Computed values

Q: What does HSE06@PBE give for ZrSn3S8 (R-3m) (+0.75% biaxial strain in the (0001) plane)?
A: The calculated band-gap energy is 1.55 eV.

Task: estimate the DFT-PBEsol result for inverse Heusler Mn2CoAl (F-43m) (remark: doubtful).
Answer: calculated band-gap energy 0.00 eV

As measured, unstrained SnO (P4/nmm) has a band gap of 0.7 eV.
Task: estimate the AM05+SOC result for α-SnO (P4/nmm) (+1.2% biaxial strain in the (001) plane).
Answer: calculated band-gap energy 0.17 eV

Task: estimate the DFT (LDA) result for Pb2SnTiO6 (P4/mmm).
Answer: calculated band-gap energy 1.77 eV